DFT results

Task: estimate the r2SCAN with semicore states result for an O atom (bonded to 2 Ga and 1 Zn at 1.84 to 1.92 Å) in amorphous In-Ga-Zn-O (In:Ga:Zn = 2:3:1) (defect-free, quenched sample 2) (remark: such values missed their lab check; a learned potential made the glass).
Answer: ¹⁷O quadrupole coupling C_Q (eQV_zz/h) 5.09 MHz

Q: What does HSE06 on r2SCAN geometries give for an O atom (bonded to 1 In and 2 Ga; 3.35 Å from the defect) at an O vacancy (charge +2; the missing O was bonded to 1 In and 2 Ga; nearest metals Ga at 2.4 Å, In at 2.5 Å, Ga at 2.9 Å, Ga at 2.9 Å and Ga at 3.3 Å) in amorphous In-Ga-Zn-O (In:Ga:Zn = 1:4:1) (remark: such values missed their lab check; a learned potential made the glass)?
A: The ¹⁷O quadrupole coupling C_Q (eQV_zz/h) is 5.50 MHz.

Q: What does PBE0-D3(BJ)//ωB97X-D3(BJ) give for the gas-phase reaction e + FeH2(CO) → FeH(CO) + H⁺ + 2e (remark: not checked against measurements; a ground state's spin is unsure)?
A: The thermodynamic energy threshold E_thr at 0 K is 15.32 eV.

Task: estimate the LAK on r2SCAN geometries result for a Zn atom (bonded to 5 O; 2.40 Å from the defect) at an O vacancy holding two H (charge +2; as one H on metal and a hydroxyl; the missing O was bonded to 1 In and 2 Ga; nearest metals Ga at 1.9 Å, Ga at 2.1 Å, In at 2.3 Å, Zn at 2.9 Å and Zn at 3.1 Å) in glassy InGaZnO4 (remark: such values missed their lab check; a learned potential made the glass; includes a lasting rearrangement of the glass).
Answer: ⁶⁷Zn NQCC (C_Q) -17.5 MHz

Q: What does rev-vdW-DF2 give for an adlayer of hfac on Ir(111) (1.61 nm² cell, hfac: hexafluoroacetylacetonate)?
A: The work function at a coverage of 3.1 per nm² is 6.09 eV and the mean net charge per adsorbate from Bader analysis, coverage 3.1 per nm² is -0.73 e.

Q: What does HSE06 on r2SCAN geometries give for an O atom (bonded to 2 In and 2 Zn; 3.47 Å from the defect) at interstitial H (charge +1; as a hydroxyl; nearest metals Zn at 2.4 Å, In at 2.5 Å, Zn at 2.6 Å, In at 2.7 Å and Zn at 2.7 Å) in amorphous In-Zn oxide (In:Zn = 1:1) (remark: such values missed their lab check; a learned potential made the glass; includes a lasting rearrangement of the glass)?
A: The ¹⁷O quadrupole coupling C_Q (eQV_zz/h) is -2.85 MHz.

Q: What does harmonic transition-state theory on optB88-vdW//rev-vdW-DF2 give for the elementary step SiH(CH3)3* + * → SiH(CH3)2* + CH3* on W(110) (remark: the same calculation in rev-vdW-DF2 missed its lab check on barriers; the path may rise further; it probably has a faster way to split; only an estimate, as no saddle converged; a reactant or product has no intact minimum)?
A: The log10(k_rev/s⁻¹) at 300 °C, per site at unit coverages is 3.8.

Q: What does B2GP-PLYP-D3(BJ)//ωB97X-D3(BJ) give for gaseous FeOF2⁻ (sextet, anion of: difluorooxoiron) (remark: the quartet is spin-contaminated, so the true gap may differ much)?
A: The electronic spin-state splitting E_quartet − E_sextet is 0.73 eV.

Q: What does HSE06//r2SCAN+rVV10 give for a single Ir adatom on bare InAs(110) (remark: the same calculation in r2SCAN+rVV10 missed its lab check on barriers; the adatom is metastable, as it's lower once it enters or rearranges the surface; it may sink or react before it hops; it lies within the top layers, so is no ordinary adatom)?
A: The ΔE_hop, second easiest direction is 1.487 eV.

Q: What does rev-vdW-DF2 give for the Langmuir–Hinshelwood step NH* + O* → OH* + N* on Al-terminated RuAl(100)?
A: The d(N–H) at the transition state for the bond being cleaved is 1.43 Å, the H-O bond length in the transition state (forming bond) is 1.13 Å, the imaginary frequency of the transition state (magnitude, rigid slab) is 709 cm⁻¹, the net adsorbate charge at the transition state from Bader analysis is -2.85 e and the zero-point energy contribution to the forward activation barrier is -0.09 eV.

Task: estimate the transition-state theory on optB88-vdW//r2SCAN+rVV10 result for the reaction C6H6 → C6H5* + H* (by C-H scission) on bare Cu(111) (0.88 nm² cell, gas at 10 Pa) (remark: r2SCAN+rVV10 missed its lab check on sticking probabilities; assumes that the H is carried off).
Answer: log10 of net reaction events per site per second at 150 °C, disregarding competing reactions -10.9, log10 of net reaction events per site per second at 250 °C, disregarding competing reactions -8.5, log10 of net reaction events per site per second at 350 °C, disregarding competing reactions -6.8 and log10 of net reaction events per site per second at 450 °C, disregarding competing reactions -5.5

Q: What does r2SCAN with HSE06 band edges give for Sc on Si's site in β-Si3N4 (P63/m) (remark: a further charge may be stable; this method missed its lab check)?
A: The highest stable defect charge state is 0.00 e.

Q: What does PBEsol ΔSCF on r2SCAN+rVV10 geometries give for a Cl atom (in Cl3Hf; bonded to Hf; one of 3 alike) of reacted HfCl4 (split into Cl3Hf (on O) and Cl (on Si)) on amorphous SiO2 with 4.1 Si-CH3 per nm² (coverage 0.69 per nm²) (remark: not checked against measurements; one small patch, and a learned potential made the glass; other products may be lower)?
A: The Cl 2p3/2 CLS vs. Hf-bonded Cl in gas-phase HfCl4 is -1.44 eV.

Q: What does transition-state theory on PBE0-D3(BJ) give for the gas-phase reaction B(NEtMe)3 + NH3 → B(NH2)(NEtMe)2 + HNEtMe (remark: not checked against measurements; the barrier from the reactants' complex may be much higher)?
A: The log10 of the pseudo-first-order rate constant in s⁻¹ at 100 Pa of co-reactant and 200 °C is -10.3, the log10 of the pseudo-first-order rate constant in s⁻¹ at 100 Pa of co-reactant and 300 °C is -8.1 and the log10 of the pseudo-first-order rate constant in s⁻¹ at 100 Pa of co-reactant and 400 °C is -6.5.

Task: estimate the r2SCAN on r2SCAN+rVV10 geometries result for the adsorbed product of the step O-Ti(OiPr)3* + H2O → O-Ti(OH)(OiPr)2* + iPrOH (earlier: Ti(OiPr)4 binds at O-H and loses OiPr as iPrOH) on hydroxylated anatase TiO2 (001) facet with 4.7 singly coordinated OH groups per nm² (coverage 0.78 per nm²) (remark: the real surface's full reconstruction is left out; the product may have lower forms).
Answer: ΔVL on adsorption with respect to the adsorbate-free substrate -0.65 eV

Task: estimate the r2SCAN with semicore states result for an O atom (bonded to 2 In and 1 Ga at 1.79 to 2.19 Å) in amorphous In-Ga-Zn-O (In:Ga:Zn = 4:2:3) (defect-free, quenched sample 6) (remark: such values missed their lab check; a learned potential made the glass).
Answer: ¹⁷O quadrupole coupling C_Q (eQV_zz/h) -4.35 MHz

Q: What does scalar-relativistic MP2 give for a pair of neutral H and O atoms in vacuum (lowest electronic state found, head-on collision, by centre-of-mass energy) (remark: not checked against measurements)?
A: The minimum interatomic separation R_min in a collision at 1 eV is 0.656 Å, the minimum interatomic separation R_min in a collision at 3 eV is 0.623 Å, the minimum interatomic separation R_min in a collision at 10 eV is 0.546 Å, the minimum interatomic separation R_min in a collision at 30 eV is 0.4371 Å, the minimum interatomic separation R_min in a collision at 100 eV is 0.2955 Å and the minimum interatomic separation R_min in a collision at 300 eV is 0.172 Å.

Q: What does r2SCAN+rVV10//rev-vdW-DF2 give for CH2C(OH)CHCO adsorbed on the Pt (111) facet (remark: the same calculation in rev-vdW-DF2 missed its lab check)?
A: The chemisorption or physisorption energy (negative if bound) is -3.37 eV and the ΔE_f (vs. CH4(g), H2O(g), H2(g)) is 4.45 eV.

Task: estimate the DFT (r2SCAN) result for the 180° wall between polar domains on the (31-40) plane of wurtzite AlN (an IDB* with a kink every 3½ cells, whose step moves those kinks, at +5% biaxial strain across the polar axis) (remark: not checked against measurements).
Answer: domain wall energy 209.4 mJ/m², domain-wall sideways-motion barrier per unit area (entire wall advancing one step) 84.2 mJ/m² and ΔP across the domain wall 223.0 μC/cm2

Q: What does r2SCAN ΔSCF on r2SCAN+rVV10 geometries give for a Cl atom (bonded to Al) of intact adsorbed AlMeCl2 on bare Rh(111) (coverage 1.01 per nm²) (remark: not checked against measurements)?
A: The core-level Cl 2p3/2 binding-energy shift (relative to Cl bonded to Al in gaseous AlMeCl2, after adding the adsorbate-free surface's work function) is -2.43 eV, the initial-state part of the Cl 2p3/2 shift (relative to Cl bonded to Al in gaseous AlMeCl2, after adding the adsorbate-free surface's work function) is -0.34 eV and the final-state (screening) part of the Cl 2p3/2 shift (relative to Cl bonded to Al in gaseous AlMeCl2, after adding the adsorbate-free surface's work function) is -2.09 eV.

Q: What does rev-vdW-DF2 on r2SCAN+rVV10 geometries give for the reaction Si-CH3 + HCl → Si-Cl + CH4 of one molecule with one Si-CH3 bond in porous OSG (SiCOH) with CH3/Si = 2/3 (Si27C18O45H54 cell) (at the bond with the lowest transition state found) (remark: barely checked against measurements; the glass is a bond-switching model; probably about 0.2 eV too low, to judge by coupled cluster on molecules)?
A: The transition-state energy above the molecule's lowest state beside the bond is 1.86 eV.

Q: What does DFT (r2SCAN) give for a complex of one oxygen vacancy and one added nitrogen atom near the boundary between an amorphous Al2O3 film and bixbyite-phase In2O3(001) (5.2 Å into the amorphous Al2O3 from interface 1) (remark: one site in one model; a metastable level in HSE06; includes a wider rearrangement of the stack; the same calculation in HSE06 missed its lab check)?
A: The ε(+1/0) relative to the valence band maximum of bixbyite In2O3 is 1.01 eV.

Q: What does ωB97M-V//ωB97X-D3(BJ) give for the gas-phase DI channel e⁻ + RuO2H → 2e⁻ + RuO2⁺ + H (remark: not checked against measurements)?
A: The thermodynamic energy threshold E_thr at 0 K is 12.51 eV.

Task: estimate the B2GP-PLYP-D3(BJ)//ωB97X-D3(BJ) result for the removal of PH3 from gaseous Rh(CO)(PH3) to leave Rh(CO) (remark: not checked against measurements).
Answer: ΔE_diss(0 K) 1.53 eV